First-principles data

SiC: 4H-SiC with 2 N and 1 O added, and 1 C and 1 Si removed, in charge state −1, structure d5db00 by our DFT code (PBEsol) => energy change from the start -3.81 eV
aluminum-doped germanium with a dopant concentration of 10^19.95 cm⁻³, grown at 850 °C under a hydrogen partial pressure of 10^−1.5 bar and subsequently annealed at 650 °C by VASP (PBEsol with hybrid band edges) => log10 hole carrier concentration (cm-3) 19.95, acceptor level above the valence band maximum 0.00694 eV, log10 of the compensating charge concentration in cm⁻³ 13.11, log₁₀ of the solubility C_sol in cm⁻³ 20.41, dopant supersaturation -0.277 eV
sulfur in Al₃₈Ga₁₀N₄₈ by VASP (PBEsol, Makov-Payne) => depth of the (+/−) level -0.502 eV, Franck-Condon ionization energy 0.314 eV
NV defect (q = −1) in (−1.4, +0.4, +1)%-strained diamond with a single Si in a side position by r2SCAN hyperfine tensor with core polarisation => A_iso(¹³C, C1) 155 MHz
YPt (space group Pm3̄m, No. 221) by r2SCAN+rVV10 => V/N 20.9 Å³/atom
cubic Laves phase NaPt₂ by r²SCAN => net magnetic moment μ 0.00 μB per atom
rock-salt barium monoxide by r²SCAN => calculated direct band gap 2.38 eV; vs measured: smallest direct gap = 3.98 eV (NaCl type, single crystal, 2 K, direct gap at X point)
KSi₃P₃ (space group Cmc2₁, No. 36), no spin by r2SCAN+rVV10 => crystallographic density D_x 2.18 g/cm^3, cohesive energy of the solid 4.07 eV/atom
Nd₂Cu₂Cd (space group P4/mbm, No. 127), (201) surface by RPBE => H adsorption energy (RPBE) -0.51 eV, CH₃ adsorption energy (RPBE) 0.47 eV, difference in adsorption energy (H minus CH₃) calculated with the RPBE functional -0.98 eV
I-Cu2WS4 (space group I-42m) by r²SCAN => ΔH_f -0.55 eV/atom
trisodium vanadate (Na₃VO₄) (space group I4̄2m, No. 121) by r²SCAN => crystallographic density D_x 2.79 g/cm^3, E_hull (compound itself excluded from the hull) 51 meV atom⁻¹, cohesive energy of the solid 4.70 eV/atom; vs measured: Na3VO4 (cubic): density = 2.722 g/cm³
LuTeCl (space group C2/m), (100) surface by vdW-DF-cx => γ_surf 0.13 J/m2